{"formula": "antiferrodistortive strontium titanate", "case": "molybdenum atom occupying a titanium lattice site, charge +1, spin 1/2, about C1 symmetry", "xc": "HSE", "remark": "some of the distortion may be the host's own", "spin population summed over all Mo atoms [electrons]": 0.71, "spin population summed over all O atoms [electrons]": 0.19, "spin population summed over all Sr atoms [electrons]": 0.01, "spin population summed over all Ti atoms [electrons]": 0.10}
{"formula": "rutile SnO2", "sg": "P42/mnm", "case": "Mo on Sn's site, charge +1, spin 1/2, about D2h symmetry", "xc": "DD-PBE0 on HSE06 geometries", "spin population summed over all Mo atoms [electrons]": 0.83, "spin population summed over all O atoms [electrons]": 0.12, "spin population summed over all Sn atoms [electrons]": 0.05}